Computed values

Q: What does DFT-r2SCAN give for cubic K2LiAlF6 (Fm-3m)?
A: The mass density is 3.15 g/cm³, the E_hull (compound itself excluded from the hull) is -42 meV/atom and the E_coh per atom is 4.71 eV per atom.
Experimentally, K2LiAlF6 (high-temperature form, P3m1) has a density of 2.996 g/cm³ (single crystal, directly measured density).

Q: What does DFT-r2SCAN give for Ti2VC3 (#164)?
A: The bulk modulus B is 283 GPa.

Task: estimate the r2SCAN+rVV10 result for Pd(NO3)2 (#14).
Answer: net spin moment 0.00 Bohr magnetons per atom

Q: What does r2SCAN+rVV10 give for Lu2TeO6 (#14)?
A: The calculated smallest valence-to-conduction band separation at the same k-point is 4.05 eV.